Calculated properties

PW91 run on ordered Mg0.25Zn0.75Se [P-43m] (remark: doubtful: it includes the strain energy of another functional's geometry) finished: formation energy referenced to the F-43m phases of ZnSe and MgSe = 10.75 meV atom⁻¹